First-principles data

| Formula | Symmetry | Case | Theory | Remark | Result |
|---|---|---|---|---|---|
| diamond (C) | - | S–S complex (S(C)–S(C)), lowest formation energy configuration for each q | r2SCAN | - | relaxation volume (charge +1, Fermi level at the valence band top) 15.8 Å³; relaxation volume (charge +1, Fermi level at the conduction band bottom) 16.6 Å³; slope of the formation energy with tensile biaxial strain in the (001) plane (charge +1, Fermi level at the valence band top, minimum over orientations) -963 meV/%; slope of the formation energy with tensile biaxial strain in the (001) plane (charge +1, Fermi level at the valence band top, maximum over orientations) -710 meV/%; slope of the formation energy with tensile strain under uniaxial stress along [110] (charge +1, Fermi level at the valence band top, minimum over orientations) -668 meV/%; slope of the formation energy with tensile strain under uniaxial stress along [110] (charge +1, Fermi level at the valence band top, maximum over orientations) -283 meV/% |
| zinc-blende ZnSe | F-43m, cubic | Ge incorporated on the Zn sublattice (Ge(Zn)), lowest formation energy configuration for each q | DD-r2SCAN | not checked against measurements | relaxation volume (charge +2, Fermi level at the valence band top) 11.5 Å³; relaxation volume (charge +2, Fermi level at the conduction band bottom) 33.9 Å³; slope of the formation energy with tensile biaxial strain in the (001) plane (charge +2, Fermi level at the valence band top) -40 meV/%; slope of the formation energy with tensile strain under uniaxial stress along [110] (charge +2, Fermi level at the valence band top) -20 meV/% |
| diamond cubic Si | - | In–Ni complex (In(Si)–Ni(i)), lowest formation energy configuration for each q | HSE06 | - | relaxation volume (charge 0) 17.8 Å³; slope of the formation energy with tensile biaxial strain in the (001) plane (charge 0, minimum over orientations) -157 meV/%; slope of the formation energy with tensile biaxial strain in the (001) plane (charge 0, maximum over orientations) -95 meV/%; slope of the formation energy with tensile strain under uniaxial stress along [110] (charge 0, minimum over orientations) -82 meV/%; slope of the formation energy with tensile strain under uniaxial stress along [110] (charge 0, maximum over orientations) -7 meV/% |
| TiAl3 | I4/mmm, tetragonal | interstitial I diffusion, ground state I on an Al site with that Al atom ejected, highest saddle for diffusion in the (001) plane, I coordinated by 5 Al and 3 Ti, host Al relaxed off lattice sites | r2SCAN | rough, from a coarse k-mesh | relaxation volume 36.7 Å³ |
| sphalerite-type CdTe | - | vacancy–vacancy complex (V(Cd)–V(Te)), lowest formation energy configuration for each q | DD-r2SCAN | not checked against measurements | relaxation volume (charge +2, Fermi level at the valence band top) 25.6 Å³; relaxation volume (charge +2, Fermi level at the conduction band bottom) 52.5 Å³; slope of the formation energy with tensile biaxial strain in the (001) plane (charge +2, Fermi level at the valence band top, minimum over orientations) -72 meV/%; slope of the formation energy with tensile biaxial strain in the (001) plane (charge +2, Fermi level at the valence band top, maximum over orientations) 12 meV/%; slope of the formation energy with tensile strain under uniaxial stress along [110] (charge +2, Fermi level at the valence band top, minimum over orientations) -44 meV/%; slope of the formation energy with tensile strain under uniaxial stress along [110] (charge +2, Fermi level at the valence band top, maximum over orientations) 21 meV/% |
| monoclinic ZrO2 | P2_1/c, monoclinic | Y–Y complex (Y(Zr)–Y(Zr)), lowest formation energy configuration for each q | HSE06 | not checked against measurements | relaxation volume (charge 0) 12.0 Å³; slope of the formation energy with tensile biaxial strain in the (001) plane (charge 0) -267 meV/%; slope of the formation energy with tensile strain under uniaxial stress along [100] (charge 0) -118 meV/% |
| bixbyite In2O3 | Ia-3, cubic | N–Sn complex (N(O)–Sn(In)), lowest formation energy configuration for each q | r2SCAN | not checked against measurements | relaxation volume (charge +1, Fermi level at the valence band top) 0.4 Å³; relaxation volume (charge +1, Fermi level at the conduction band bottom) 5.8 Å³ |
| monoclinic HfO2 | P21/c | La on Hf's site next to interstitial Li, in its lowest form at each charge | HSE06 | not checked against measurements | relaxation volume (charge +2, Fermi level at the valence band top) 15.2 Å³; relaxation volume (charge +2, Fermi level at the conduction band bottom) 15.3 Å³ |
| alpha-quartz GeO2 | - | interstitial Au atom (Au(i)), at the lowest point of the migration energy curve | PBEsol | a rival form or path lies close; not checked against measurements | relaxation volume (charge +1, Fermi level at the valence band top) 19.7 Å³; relaxation volume (charge +1, Fermi level at the conduction band bottom) 24.7 Å³ |
| cubic Sc2O3 | Ia-3 | F on O's site next to N on O's site, in its lowest form at each charge | HSE06 | not checked against measurements | relaxation volume (charge 0) 3.5 Å³; slope of the formation energy with tensile biaxial strain in the (001) plane (charge 0, minimum over orientations) -47 meV/%; slope of the formation energy with tensile biaxial strain in the (001) plane (charge 0, maximum over orientations) -42 meV/%; slope of the formation energy with tensile strain under uniaxial stress along [110] (charge 0, minimum over orientations) -31 meV/%; slope of the formation energy with tensile strain under uniaxial stress along [110] (charge 0, maximum over orientations) -4 meV/% |
| wurtzite BeO | P63mc | C on O's site next to a vacancy of O, in the lowest form on its migration path | r2SCAN | a rival form or path lies close; not checked against measurements | relaxation volume (charge -2, Fermi level at the valence band top) 7.7 Å³; relaxation volume (charge -2, Fermi level at the conduction band bottom) -8.1 Å³ |
| wurtzite AlN | P63mc | Ge on Al's site next to Mg on Al's site, in its lowest form at each charge | HSE06 | not checked against measurements | relaxation volume (charge 0) 5.1 Å³; slope of the formation energy with tensile biaxial strain in the (001) plane (charge 0) -105 meV/%; slope of the formation energy with tensile strain under uniaxial stress along [100] (charge 0, minimum over orientations) -42 meV/%; slope of the formation energy with tensile strain under uniaxial stress along [100] (charge 0, maximum over orientations) -35 meV/% |
| cubic Y2O3 | Ia-3, cubic | Si–Zr complex (Si(Y)–Zr(Y)), lowest formation energy configuration for each q | HSE06 | the pair may not be bound; not checked against measurements | relaxation volume (charge +2, Fermi level at the valence band top) -18.4 Å³; relaxation volume (charge +2, Fermi level at the conduction band bottom) -9.1 Å³; slope of the formation energy with tensile biaxial strain in the (001) plane (charge +2, Fermi level at the valence band top, minimum over orientations) 126 meV/%; slope of the formation energy with tensile biaxial strain in the (001) plane (charge +2, Fermi level at the valence band top, maximum over orientations) 200 meV/%; slope of the formation energy with tensile strain under uniaxial stress along [110] (charge +2, Fermi level at the valence band top, minimum over orientations) 21 meV/%; slope of the formation energy with tensile strain under uniaxial stress along [110] (charge +2, Fermi level at the valence band top, maximum over orientations) 96 meV/% |
| α-quartz SiO2 | - | Ga–P complex (Ga(Si)–P(Si)), lowest formation energy configuration for each q | HSEsol | not checked against measurements | relaxation volume (charge +1, Fermi level at the valence band top) -1.6 Å³; relaxation volume (charge +1, Fermi level at the conduction band bottom) 15.1 Å³ |
| 4H-SiC | P6_3mc, hexagonal | Cl–Sc complex (Cl(C)–Sc(Si)), lowest formation energy configuration for each q | r2SCAN | not checked against measurements | relaxation volume (charge 0) 21.2 Å³; slope of the formation energy with tensile biaxial strain in the (001) plane (charge 0) -717 meV/%; slope of the formation energy with tensile strain under uniaxial stress along [100] (charge 0, minimum over orientations) -297 meV/%; slope of the formation energy with tensile strain under uniaxial stress along [100] (charge 0, maximum over orientations) -267 meV/% |
| rhombohedral LaAlO3 | R-3c, rhombohedral | F–N complex (F(O)–N(O)), lowest formation energy configuration for each q | DD-r2SCAN | rough, as the host's stress is far from linear; not checked against measurements | relaxation volume (charge +1, Fermi level at the valence band top) 3.4 Å³; relaxation volume (charge +1, Fermi level at the conduction band bottom) 2.0 Å³ |